DFT results

Crystal; System; Functional; Remark; Desorption energy (E_des) of the gas-phase product [eV]
amorphous SiO2 with a surface OH concentration of 4.1 × 10¹⁴ cm⁻²; "etch step (*O)SiF3 + HF(g) → *OH + SiF4(g) (HF breaking the last Si-O back bond, with a neighbouring group of the surface as the proton's relay; once the site has reacted with 1 HF), initial bond lengths at one Si site: Si–F 1.56, 1.57, 1.57 Å, Si–O 1.59 Å, cell area 1.45 nm²"; HSE06-D3(BJ)//r2SCAN+rVV10; "not checked against measurements; a better way to the gas may need less; one patch of a glass that a learned potential made; one site of one small amorphous model; the surface is metastable, as it has a lower form"; 0.36